First-principles data

formula; symmetry; method; result
CaHg₂Ge; No. 225; vdW-DF-C09; atomic volume 22 Å³/atom
Ga₂Fe₂RhIrHf₂; No. 115; r²SCAN; E_form -0.6 eV per atom